First-principles data

Fe₂ScSi₂ (space group I4/mmm, No. 139), (001) surface by r2SCAN meta-GGA → surface energy 2.0 J m⁻²
H₃NO₇P₂Si (space group P3, No. 143) by r2SCAN+rVV10 → magnetic moment 0.0 μB per atom
C₂Y₂Zr (space group P3̄m1, No. 164), (101̄4) surface by r2SCAN+rVV10 → surface energy 1.9 J m⁻²
SeZr₂ (space group Pnnm, No. 58), (310) surface by r2SCAN meta-GGA → surface energy 1.4 J m⁻²
Pt₅ScSi (space group P4/mmm, No. 123), (001) surface by r2SCAN meta-GGA → surface energy 2.0 J m⁻²
Au₂CuTi₃ (space group Pmma, No. 51), (021) surface by DFT (PBEsol) → workfunction 4.0 eV
FeHf₃Si₃ (space group Cmcm, No. 63) by r2SCAN meta-GGA → E_f -0.8 eV/atom
Li7AgCo8C32O32 (space group R3m) by r2SCAN meta-GGA → r2SCAN high-frequency relative permittivity 2.57
chalcopyrite AgInS₂ by r2SCAN+rVV10 → E_f -0.6 eV/atom
Al₄NaPt₂ (space group R3̄m, No. 166) by DFT (PBEsol) → compression modulus 45 GPa
Mg₃N₇Zr₄ (space group C2/m, No. 12) by r2SCAN meta-GGA → compression modulus 211 GPa
Fe₄GaSb (space group P6̄2m, No. 189) by DFT (PBEsol) → shear modulus 41 GPa, Young's modulus 102 GPa
NiPd₃Si₄ (space group Pm, No. 6), (011) surface, no spin by r2SCAN meta-GGA → surface energy 1.3 J m⁻²
stage-1 C₈Cs by r2SCAN meta-GGA → magnetic moment 0.0 μB per atom
Al₂CoReTa₂ (space group C2/m, No. 12) by r2SCAN meta-GGA → root mean square Fermi velocity 3.41 10⁵ m/s, unscreened plasma frequency along a 3.61 eV, unscreened plasma frequency along b 3.60 eV, plasma frequency ωp along c 3.76 eV
GaO₆SnTa (space group P4₂nm, No. 102) by HSE06 hybrid DFT → E_f -2.2 eV/atom